SevenNet-l3i5 (machine-learned potential) gives BiRuFe2O6 (No. 146) a V/N of 12.3 Å³ per atom. DFT-PBEsol predicts that HfNbAlC (No. 187) has a V/N of 15.3 Å³ per atom.